DFT-r2SCAN predicts that an O atom (bonded to 3 In and 1 Zn; 3.00 Å from the defect) at an O vacancy (charge 0; the missing O was bonded to 2 In and 2 Zn; nearest metals Zn at 1.7 Å, In at 1.8 Å, In at 2.1 Å, Zn at 2.3 Å and Zn at 3.0 Å) in amorphous In-Zn-O with In:Zn = 1:1 (remark: such values missed their lab check; a learned potential made the glass) has a ¹⁷O quadrupole coupling C_Q (eQV_zz/h) of -1.75 MHz and a quadrupole asymmetry parameter η of 0.29. PBE0-D3(BJ)//ωB97X-D3(BJ) gives gas-phase abstraction from Al(CH3)2Cl by CF3 to form Al(CH2)(CH3)Cl and CHF3 a ΔH_rxn at 298 K of -22.8 kJ mol⁻¹. HSE06+D3(BJ) predicts that a dangling bond on twofold Hf-coordinated O with H added near the interface between amorphous HfO2 and a MoS2 monolayer (a-HfO2 side of interface 2, d = 1.2 Å) (remark: one site in one model; the defect moves or rebonds away from this site; a lower structure may be missing; not checked against measurements) has an energy to remove the bound H as a free atom, with E_F at the VBM of monolayer MoS2 of 4.18 eV. HSE06 band edges on the r2SCAN+rVV10 line-up predicts that a ferroelectric o-phase (Pca21) Hf0.5Zr0.5O2 (001) layer between two grounded Ti-terminated TiN (111) contacts (8 cation layers, ordered alloy, rock-salt TiN pseudomorphic to the film, abrupt, single domain, P = 0 for cubic fluorite, electrode metal of the first plane at the top interface substituted by Mo, P pointing at the top interface) (remark: this method missed its lab check) has a conduction-band offset from the electrode Fermi level (P away from the interface) of 1.41 eV, an electron injection barrier at the electrode to which the polarization points of 2.37 eV, a hole injection barrier at the electrode from which the polarization points away of 4.38 eV and a p-type Schottky barrier with polarisation pointing towards the interface of 3.42 eV. DFT-HSE06 predicts that Al on Ga's site next to a vacancy of Ga in wurtzite GaN (space group P63mc) (net spin 3 μB at charge 0 and 2 μB at charge -1) (remark: the spin is unsure) has a trap level E_t − E_v (0/-1) of 1.40 eV and a trap depth E_c − E_t (0/-1) of 1.82 eV. CCSD(T)//ωB97X-D3(BJ) gives cleavage of the NbF4(NH3)–F bond in gas-phase NbF5(NH3) (remark: not checked against measurements) a bond dissociation energy D_0 of 5.50 eV. LC-ωPBE-D3(BJ)/SMD//B3LYP-D4 predicts that the aqueous cleavage of the Si-Si bond of SiH2(NH2)-SiH3 (a cluster model of silicon-rich nitride) by water (3 further explicit waters, in pure water, associative path) (remark: this method missed its lab check) has a maximum Gibbs energy rise from the reactants or any minimum to a later transition state at 25 °C of 85.0 kJ mol⁻¹ and a base-10 logarithm of the per-bond Eyring rate (s⁻¹) in neat water at 25 °C of -2.1. r2SCAN on HSE06 geometries gives a magnesium–silicon defect pair (Mg_{Hf}–Si_{Hf}) in monoclinic HfO2 (charge -1, spin 1/2, about C1 symmetry, nucleus: Hf with 7 O at 2.03 to 2.33 Å, 3.51 Å from the atom with the most spin) (remark: this charge is never the stable one) a site spin magnetisation (Voronoi-cell integration) of -0.001 electrons. rev-vdW-DF2 predicts that the dissociation of adsorbed AlH(CH3)2 into adsorbed Al(CH3)2 and H on Al/Sc-terminated Al3Sc(111) with 5.2 preadsorbed I atoms per nm² (simulation cell of 1.16 nm² in the surface plane) (remark: this method missed its lab check on clean surfaces' barriers; an adsorbed state may be short-lived) has an E_TS − E_IS, with the adsorbed reactant as initial state of 0.09 eV. DD-PBE0 on HSE06 geometries predicts that a beryllium–hydrogen defect pair (Be_{B}–H_{i}) in c-BN (charge -1, spin 1/2, about C3v symmetry, nucleus: N with 3 B at 1.52 Å and 1 Be at 1.64 Å, 3.13 Å from the atom with the most spin) (remark: this charge is never the stable one) has an a_iso(¹⁴N) of 8.74 MHz, a dipolar hyperfine coupling T of ¹⁴N (A∥ = A_iso + 2T) of 0.62 MHz, a C_Q(¹⁴N) of -2.09 MHz and a site spin magnetisation (Voronoi-cell integration) of 0.011 electrons. LAK on r2SCAN geometries predicts that a Ga atom (bonded to 4 O; 3.94 Å from the defect) at interstitial H (charge -1; as H on metal; nearest metals Zn at 1.6 Å, Ga at 1.7 Å, Ga at 3.0 Å, Ga at 3.1 Å and Ga at 3.6 Å) in amorphous Ga-Zn oxide (Ga:Zn = 5:1) (remark: such values missed their lab check; a learned potential made the glass; usually not the lowest form at this charge) has a ⁷¹Ga quadrupolar coupling constant C_Q of 13.5 MHz. HSE06 on r2SCAN geometries gives an O atom (bonded to 1 Ga and 2 Zn; to 1 Ga and 3 Zn without the defect; 2.85 Å from the defect) at interstitial H (charge -1; as H on metal; nearest metals Zn at 1.7 Å, Zn at 1.8 Å, Zn at 2.3 Å, Zn at 2.4 Å and Zn at 2.7 Å) in amorphous Ga-Zn-O with Ga:Zn = 1:1 (remark: such values missed their lab check; a learned potential made the glass; usually not the lowest form at this charge; includes a lasting rearrangement of the glass) a ¹⁷O quadrupole coupling C_Q (eQV_zz/h) of -3.73 MHz. DFT-PBEsol predicts that Ga diffusion along the Σ11 [1-10] symmetric tilt boundary with a (113) boundary plane in fcc Rh (remark: the same calculation in r2SCAN missed its lab check) has a [1-10] diffusion activation energy, migration plus any defect formation of 2.58 eV, a [33-2] diffusion activation energy, migration plus any defect formation of 3.42 eV, an activation energy in the easiest direction minus the bulk value of -1.13 eV and a difference between grain-boundary and bulk activation energies plus segregation energy (lowest-barrier direction) of -1.33 eV. transition-state theory with Eckart tunneling on r2SCAN-D4//ωB97X-D3(BJ) predicts that the gas-phase abstraction Ta((CH3)3CN)(N(CH3)2)3 + OH → Ta(CH3C(CH2)(CH3)N)(N(CH3)2)3 + H2O (remark: not checked against measurements; overstated, as the saddle lies below the reactants; the pair may be trapped as a complex) has a log10 of the bimolecular rate constant in cm³/(molecule·s) at 100 °C (high-pressure limit) of -9.3, a log10 of the bimolecular rate constant in cm³/(molecule·s) at 200 °C (high-pressure limit) of -9.6, a log10 of the bimolecular rate constant in cm³/(molecule·s) at 300 °C (high-pressure limit) of -10.0 and a log10 of the bimolecular rate constant in cm³/(molecule·s) at 400 °C (high-pressure limit) of -10.4. RPBE//rev-vdW-DF2 predicts that the step HI* + Cl* → HCl* + I* on Ir(111) with a preadsorbed Cl coverage of 7.8 nm⁻² (simulation cell of 1.03 nm² in the surface plane) (remark: not checked against measurements; the layer rearranges into a higher form than its reference, and a lower one may exist; the search may have missed a lower arrangement of the layer) has a ΔE_rxn (species adsorbed separately) of -1.28 eV. HSE06+D3(BJ)//r2SCAN+rVV10 predicts that a 4-atom gold cluster supported on β-Si3N4(10-10) bearing 4.5 NH2 and 4.5 NH per square nanometre (adsorbed without reacting with the surface) (remark: the same calculation in r2SCAN+rVV10 missed its lab check; may include a change of the surface itself) has an energy of the heaped or upright form relative to the flat-lying form of 0.43 eV.